Simulation summary

Compound & Space group & Theory & Result & measured \\
\hline
wurtz-kesterite Cu$_2$ZnSnS$_4$(010) & - & HSE06, as a correction to r2SCAN+rVV10 & IP (HSE06, most stable facet) 5.76 eV; depth of the HSE06 conduction band minimum below the vacuum level 4.39 eV & Cu2ZnSnS4 (I-4): ionisation energy = 5.28 eV (single crystal, XPS) \\
Sc$_6$IrAg$_5$(100) & Cmmm & r²SCAN & γ$_{surf}$ 1.23 J m⁻² & - \\